crystal, symmetry, case, theory, E_vac − E_VBM [eV]
C2H16N4O18P2U2, P-1, "(01-1) surface, ending in O over OHN, from the bulk band edges", r²SCAN+rVV10, 7.9
SrSbF₅, Pbcm, "(100) slab, terminated by 2 F over Sb, from the bulk band edges", hybrid DFT (HSE06), 8.0
Cu₂ZrF₈, I222, "(011) slab, terminated by F over CuF, from the bulk band edges", hybrid DFT (HSE06), 10.1
Na₂OsO₄, P-62m, "(11-20) slab, terminated by Na₃O₂ over O, from the bulk band edges", DFT (r2SCAN), 3.9
chalcopyrite copper gallium disulfide, I-42d, "(101) slab, terminated by S over Ga, S and Ga, from the bulk band edges", DFT (r2SCAN), 5.4
scottyite (BaCu₂Si₂O₇), -, "(100) slab, terminated by O over half a layer of Ba₂Si₄, 2 O and 2 O, from the bulk band edges", DFT (r2SCAN), 5.7
Y₇ScO₁₂, C2/c, "(110) slab, terminated by Y over Y₂O₃, from the bulk band edges", hybrid DFT (HSE06), 5.6
LaCoB₃O₇, Cmme, "(021) slab, terminated by BO₃ over B, from the bulk band edges", hybrid DFT (HSE06), 6.6